{"formula": "second intermediate in the aqueous cleavage of the Si-N bond of Si(NH2)F2-NHSiH3 (a cluster model of silicon nitride) by two HF", "case": "3 further explicit waters, etchant at 1 mol/L, its parts already together, associative path; at this point: adduct", "xc": "ωB97M-V/SMD//B3LYP-D4", "Wiberg bond index of the Si–N bond to the leaving group": 0.63, "net atomic charge of the silicon centre from intrinsic atomic orbitals [e]": 1.92, "leaving N atom charge (IAO) [e]": -1.15}
{"formula": "the first transition state in the aqueous cleavage of the Si-N bond of Si(NH2)2(OH)-N(SiH3)2 (a cluster model of silicon nitride) by H2F3⁻", "case": "3 further explicit waters, etchant at 1 mol/L, associative path; at this point: Si-F forms and H transfer", "xc": "ωB97M-V/SMD//B3LYP-D4", "Wiberg bond index of the Si–N bond to the leaving group": 0.74, "net atomic charge of the silicon centre from intrinsic atomic orbitals [e]": 1.78, "leaving N atom charge (IAO) [e]": -1.33, "bond order (Wiberg) of the nascent Si–F bond": 0.16}
{"formula": "second intermediate in the aqueous cleavage of the Si-N bond of Si(NHSiH3)(NH2)2-NHSiH3 (a cluster model of silicon nitride) by HF2⁻ with NH4⁺", "case": "3 further explicit waters, etchant at 1 mol/L, its parts already together, associative path; at this point: adduct", "xc": "ωB97M-V/SMD//B3LYP-D4", "Wiberg bond index of the Si–N bond to the leaving group": 0.80, "net atomic charge of the silicon centre from intrinsic atomic orbitals [e]": 1.78, "leaving N atom charge (IAO) [e]": -1.17, "Wiberg bond order of the new Si–F bond": 0.46}
{"formula": "the second intermediate in the aqueous cleavage of the Si-N bond of Si(NH2)2(OH)-N(SiH3)2 (a cluster model of silicon nitride) by HO2⁻ (keeping its O-O bond)", "case": "3 further explicit waters, etchant at 1 mol/L, associative path; at this point: adduct", "xc": "ωB97M-V/SMD//B3LYP-D4", "Wiberg bond index of the Si–N bond to the leaving group": 0.35, "net atomic charge of the silicon centre from intrinsic atomic orbitals [e]": 1.73, "leaving N atom charge (IAO) [e]": -1.15}